detailed balance with unit sticking on RPBE//rev-vdW-DF2 predicts that CH3CCH adsorbed at the Si-terminated (011) face of MnP-structured RhSi, with axes b < a < c (remark: the same calculation in rev-vdW-DF2 missed its lab check on binding energies) has a log10 of the desorption rate constant in s⁻¹ (200 °C) of 4.8, a log10 of the desorption rate constant in s⁻¹ (300 °C) of 7.1 and a log10 of the desorption rate constant in s⁻¹ (400 °C) of 8.6. DFT (r2SCAN) predicts that an In atom (with a share of the trapped electrons; neighbours O at 2.07 and 2.21 Å; nearest metal Ga at 2.78 Å; 3.59 Å from the defect) at interstitial H (charge -1; as a hydroxyl; nearest metals In at 2.6 Å, Ga at 2.6 Å, Ga at 3.1 Å, In at 3.3 Å and Ga at 3.4 Å) in amorphous InGaZnO4 of low density (5.53 g/cm³) (remark: not checked against measurements; a learned potential made the glass; metals trap two of the electrons, and in HSE06 such forms are almost never as stable as charge +1; without the cell's charged background, about 0.2 eV higher per unit of positive charge; with the core hole its sign may differ) has an initial-state In 1s binding-energy shift (relative to its element's mean in the defect-free film) of 0.50 eV and an initial-state In 1s binding-energy shift (relative to the same atom without the defect) of 0.45 eV. r2SCAN molecular dynamics gives one impact of a neutral 25 eV Ne atom on bare m-HfO2(-111) surface (incident along the normal, aimed at a point 0.1 Å from the highest Hf atom, on a line that passes 1.69 Å from O at the top and 0.10 Å from Hf 0.9 Å below the top, slab at 0 K) (remark: not checked against measurements; one trajectory, not a mean) a kinetic energy of the reflected Ne of 16.27 eV, a share of its energy that the reflected Ne keeps of 65.1 %, an exit angle of the reflected Ne (from the normal) of 12 degrees and a scattering angle of the reflected Ne (from its incident direction) of 168 degrees. hybrid DFT (HSE06) gives substitutional C adjacent to interstitial C (C_Si–C_i) in c-Si (charge -1, spin 1/2, about C2v symmetry, nucleus: Si with 1 C at 1.85 Å and 3 Si at 2.34 to 2.43 Å, 2.77 Å from the atom with the most spin, mean of 2 alike) (remark: the isotropic part lacks core polarization) an isotropic ²⁹Si hyperfine coupling a of -124 MHz and an axial ²⁹Si hyperfine coupling b (A∥ = a + 2b) of -5.64 MHz. ωB97M-V with measured sublimation enthalpies and rev-vdW-DF2's formation energy of the solid gives the reaction Co(acac)2(g) + SiHCl3(g) → CoSi(s) + 2/3 CH2CCHCCH(g) + 4/3 C2H4(g) + 4 CO(g) + 2 H2(g) + 3 HCl(g) (acac: acetylacetonate) (remark: this method missed its lab check) a reaction enthalpy at 298 K of 8.33 eV. r2SCAN+rVV10 predicts that polar orthorhombic (Pca21) ZrO2 with Mn on 3.12% of the cation sites and compensating vacancies on 1.56% of the O sites (stress-free, one quasi-random Zr31MnO63 cell, uniform polarization reversal through the tetragonal structure) (remark: this method missed its lab check; real films switch at far lower fields) has an intrinsic coercive field from the path's steepest slope (forward) of 8.9 MV/cm and an intrinsic coercive field from the path's steepest slope (backward) of 7.0 MV/cm. hybrid DFT (HSE06) predicts that Cr substituting for Si (Cr_Si) in 4H-SiC (4H polytype, charge -1, spin 3/2, on the quasi-cubic site of Si, about Cs symmetry, nucleus: Cr with 4 C at 2.00 to 2.03 Å, part of the defect and with the most spin) (remark: transition-metal guests' couplings missed their lab check; the orbital term is left out, and may be large) has a principal ⁵³Cr hyperfine value (smallest in size) of 6.82 MHz, a principal ⁵³Cr hyperfine value (middle in size) of 18.6 MHz, a principal ⁵³Cr hyperfine value (largest in size) of 23.5 MHz and a core-polarization part of the isotropic ⁵³Cr hyperfine coupling of 51.3 MHz. DFT-PBEsol predicts that Co (Fm-3m) (remark: not checked against measurements) has a bulk ballistic conductance per area at 300 K (along [111]) of 1.64 ×10¹⁵ S/m². PBEsol on rescaled r2SCAN geometries predicts that W (Im-3m) (remark: not checked against measurements) has a bulk ballistic conductance per area at 300 K (along [1-1-1]) of 0.953 ×10¹⁵ S/m². r2SCAN+rVV10 gives a shorted capacitor of polar (Pca21) Hf0.5Zr0.5O2 (001) between W(110) electrodes (8 cation planes thick, ordered alloy, bcc W strained to fit the film, single domain, polarization counted from cubic fluorite, with Si in place of all the outermost cations at its top interface, polarized toward the top interface) (remark: not checked against measurements) an out-of-plane electric field in the film (negative if it opposes the polarization) of -1.7 MV/cm. PBEsol + a Boltzmann size-effect model gives LuCd2 (P6/mmm) ((0001) surface orientation, in-plane transport direction orthogonal to [11-20], no grain boundaries, purely diffuse surface scattering) (remark: not checked against measurements; its bulk resistivity comes from a calculation that missed its lab check; the phonons aren't converged; the lattice has imaginary phonons at 295 K in one or more functionals) a square-wire resistivity at 295 K (5 nm wide) of 44.2 μΩ cm, a square-wire resistivity at 295 K (10 nm wide) of 30.6 μΩ cm and a square-wire resistivity at 295 K (20 nm wide) of 23.8 μΩ cm. DFT (r2SCAN) gives interstitial H adjacent to interstitial O (H_i–O_i) in zinc-blende Si0.5Ge0.5 (F-43m) (an ordered alloy, charge -1, Cs symmetry, local vibrational mode: the 5th highest of 8, mainly a stretch of Ge-O) a share of the mode's kinetic energy (on the defect's O) of 0.62, a share of the mode's kinetic energy (on a Si 1.60 Å from the defect's H) of 0.22, a share of the mode's kinetic energy (on a Ge 1.81 Å from the defect's O) of 0.15 and an angle of the motion from a ⟨110⟩ direction (for the defect's O) of 12 degrees. optB88-vdW//r2SCAN+rVV10 gives the reaction O-H* + Ru(acac)3 → O-Ru(acac)2* + Hacac (Ru(acac)3 = tris(acetylacetonato)ruthenium) on a-Ta2O5 (4.7 OH/nm²) (surface cell area 1.27 nm²) (remark: r2SCAN+rVV10 missed its lab check on barriers; crowded by its periodic images; one patch of a glass that a learned potential made; the slab has a lower form) an activation barrier (from the adsorbed state) of 1.72 eV and a transition-state energy (relative to the separated reactants) of -0.40 eV. LAK on r2SCAN geometries gives an O atom (bonded to 3 In and 1 Zn at 2.06 to 2.25 Å) in non-crystalline In-Zn oxide of metal composition In:Zn = 1:3 (non-defective cell, melt-quench realization 4) (remark: such values missed their lab check; a learned potential made the glass) a quadrupole coupling C_Q of ¹⁷O of 3.34 MHz. ωB97X-D3(BJ) predicts that gaseous CH2FCH2⁺ (singlet, rearranged, cation of: 2-fluoroethyl radical) has a Hirshfeld charge on the F atom of 0.12 e. DFT (r2SCAN) predicts that Pb-doped Ge (Fd-3m, 3.12 at.% substitutional Pb, 1.4×10²¹ cm⁻³) (periodic neutral impurities, r2SCAN lattice of the undoped host, spin-orbit coupling neglected, conduction band minimum taken at the L point) (remark: not checked against measurements) has a number of free carriers per dopant in the host's bands of 0.00. r2SCAN+rVV10 predicts that perovskite BaTiO3 with 1 Ti replaced by Ga and 1 O by F in a supercell of 8 formula units (zero-stress geometry with Cm symmetry, lowest-energy atomic arrangement found, axes chosen so that a_pc ≤ b_pc ≤ c_pc) (remark: not checked against measurements; includes local shifts around the defects) has a mean polar displacement of Ti along a of 0.052 Å, a mean polar displacement of Ti along b of 0.052 Å and a mean polar displacement of Ti along c of 0.158 Å. LAK on r2SCAN geometries predicts that titanium-doped R3m InGaZnO4 with a dopant concentration of 3.1×10²¹ cm⁻³ (25% of the indium sites) (Ga/Zn layer-ordered crystal, periodic neutral dopants, pristine r2SCAN cell, no SOC) (remark: not checked against measurements; dopant states pin the Fermi level, so the carrier count is an estimate) has a share of the conduction band edge on Ti of 5.3 % and a spin splitting of the conduction band edge (minority minus majority) of 0.046 eV. r2SCAN ΔSCF on HSE06 geometries predicts that an O atom (bonded to 1 Sn at 2.11 Å and 2 In at 2.15 to 2.22 Å; bonded to the added Sn; 6.7 Å into the amorphous In3GaZn2O8 from the interface) at Sn on In's site with added H (charge +2; 7.1 Å into the amorphous In3GaZn2O8 from the interface) in a stack of amorphous Al2O3 on amorphous In3GaZn2O8 (remark: atoms' shifts narrowly missed their lab check; one small model of the interface) has a core-level O 1s binding-energy shift (relative to the same atom without the defect) of 1.04 eV. DFT-PBEsol predicts that (K, Ta) co-doped Ruddlesden-Popper Sr2TiO4 (2 K on Sr sites and 2 Ta on Ti sites per 4 formula units) (lowest arrangement found, stress-free, space group Cm, the ideal Ruddlesden-Popper cell's axes a ≤ b) (remark: not checked against measurements; functionals disagree on whether it's polar; its symmetry isn't settled; includes local shifts around the defects) has a mean polar displacement of Ti along a of 0.027 Å, a mean polar displacement of Ti along b of 0.027 Å and a mean polar displacement of Ti along c of 0.036 Å. PBEsol on HSE06 geometries predicts that interstitial F adjacent to interstitial F (F_i–F_i) in c-In2O3 (charge -1, spin 1/2, about C1 symmetry, nucleus: O with 3 In at 2.13 to 2.26 Å and 1 F at 2.31 Å, with the most spin) has an isotropic ¹⁷O hyperfine coupling a of -28.7 MHz, an axial ¹⁷O hyperfine coupling b (A∥ = a + 2b) of -101 MHz, a quadrupole coupling eQVzz/h of ¹⁷O of -9.12 MHz and a net spin on the atom (in its Voronoi cell) of 0.681 electrons. PBE0-D3(BJ)/SMD//B3LYP-D4 gives the aqueous cleavage of the Si-O bond of Si(OSiH3)F2-OSiH3 (a cluster model of SiO2) by HF (6 further explicit waters, etchant at 1 mol/L, associative path) (remark: this method missed its lab check) a Gibbs energy barrier at 25 °C (largest rise from the reactants or any minimum reached first) of 53.0 kJ/mol and a log10 of the Eyring rate per bond in s⁻¹ (25 °C, 1 mol/L of etchant) of 3.5. DFT (r2SCAN) gives antimony-doped In2O3 (Ia-3) containing 9.5×10²⁰ cm⁻³ of substitutional Sb_In (3.12% of that sublattice) (periodic array of neutral dopants, site beside 6 O, at the undoped r2SCAN lattice, site symmetry -3) (remark: not checked against measurements; another form is close in energy, and other methods may prefer it) a change from spin-orbit coupling in the Fermi level's depth in the band (undoped host with as many electrons in rigid bands) of -0.002 eV. DFT (r2SCAN) predicts that an In atom (with a share of the trapped electrons; neighbours O at 2.09, 2.18, 2.19 and 2.43 Å; nearest metal Zn at 2.64 Å; 1.78 Å from the defect) at an O vacancy holding one H (charge -1; as H on metal; the missing O was bonded to 2 In, 1 Ga and 1 Zn; nearest metals Zn at 1.8 Å, In at 1.8 Å, Zn at 2.5 Å, In at 2.7 Å and In at 3.5 Å) in amorphous In-Ga-Zn-O (In:Ga:Zn = 4:1:1) (remark: such values missed their lab check, which had only other elements; a learned potential made the glass; it may ionize in a larger cell; metals trap two of the electrons, and in HSE06 such forms are almost never as stable as charge +1) has a quadrupole coupling C_Q of ¹¹⁵In of -258 MHz and a field-gradient asymmetry η of 0.71. r2SCAN+rVV10 predicts that the reaction MoCl5 → MoCl4* + Cl* at a full inhibitor layer of isopropanol (bound by iPrOH → C3H7O* + ½ H2; 3.9 per nm²), less one molecule per cell, on clean (110) facet of Mo (surface cell area 1.54 nm²) (remark: not checked against measurements; other bonds change too; the inhibitors move aside, over an unknown barrier) has a reaction energy (from the separated reactants to the adsorbed products) of -6.75 eV. ωB97X-D3(BJ) gives the transition state for the gas-phase abstraction reaction SiH3Cl + H → SiH3 + HCl (S = 1/2 pathway) a magnitude of the imaginary frequency of 712 cm-1, a Si-H distance (additional bond between the two reactants) of 3.85 Å, a Si-H Mayer bond order (additional bond between the two reactants) of 0.16, a total Hirshfeld charge on the first reactant's atoms of -0.03 e and a net spin population on the first reactant's atoms of 0.63. r2SCAN+rVV10 gives single Bi atom on suspended graphene with one C vacancy and N substituted at all 3 rim sites (adatom binding site, substrate supercell of 71 atoms) a work function (on the atom's side) of 3.97 eV. DFT-PBEsol gives (Ca, Ti)-codoped w-GaN with Ca on 16.7% and Ti on 16.7% of cation sites ((0001) thin film under +2% biaxial strain, one quasirandom Ga32Ca8Ti8N48 supercell) (remark: not checked against measurements) a static permittivity perpendicular to c (at fixed strain) of 13.13 and a static permittivity along c (at fixed strain) of 15.41. transition-state theory on HSE06-D3(BJ)//r2SCAN+rVV10 gives the reaction O-H* + Hf(NO3)4 → O-Hf(NO3)3* + HNO3 on amorphous WO3 with 4.1 OH/nm² (model of the native oxide on W) (1.46 nm² supercell, gas pressure 10 Pa) (remark: r2SCAN+rVV10 missed its lab check on sticking probabilities; a higher saddle may lie on the way; an upper limit; no saddle was found; one patch of a glass that a learned potential made; the path is probably at a poor site) a log10 of the net rate per site in s⁻¹, ignoring competing reactions (150 °C) of 4.1, a log10 of the net rate per site in s⁻¹, ignoring competing reactions (250 °C) of 4.0, a log10 of the net rate per site in s⁻¹, ignoring competing reactions (350 °C) of 4.0 and a log10 of the net rate per site in s⁻¹, ignoring competing reactions (450 °C) of 3.8. DFT (r2SCAN) predicts that BaSn5 (P6/mmm) (r2SCAN structure) has a ballistic conductance per area (across the (0001) plane) of 0.283 ×10¹⁵ S/m², a ballistic conductance per area (across the (10-10) plane) of 0.671 ×10¹⁵ S/m², a ballistic conductance per area (across the (11-20) plane) of 0.682 ×10¹⁵ S/m² and a ballistic conductance per area (across the (10-11) plane) of 0.597 ×10¹⁵ S/m². DD-r2SCAN predicts that a vacancy on the Hf sublattice adjacent to interstitial H (V_Hf–H_i) in HfSiO4 (I41/amd) (most stable configuration of each charge state) (remark: not checked against measurements) has a transition level above valence band (-1/-3) of 2.56 eV, a pressure coefficient of the transition level's height above the valence band (-1/-3) of 15 meV/GPa and a pressure coefficient of the transition level's depth below the conduction band (-1/-3) of 9 meV/GPa. harmonic transition-state theory on r2SCAN+rVV10//rev-vdW-DF2 gives CH2CHCH(ads) → CHCHCH(ads) + H(ads) on CoAl(110) with mixed Al/Co termination (remark: the same calculation in rev-vdW-DF2 missed its lab check on barriers; the slab's lower magnetic state isn't used) a log10 of the forward rate constant in s⁻¹ (200 °C) of 10.5, a log10 of the forward rate constant in s⁻¹ (300 °C) of 10.9, a log10 of the forward rate constant in s⁻¹ (400 °C) of 11.2 and a log10 of the backward rate constant in s⁻¹ (300 °C, per site at unit coverages) of 6.9.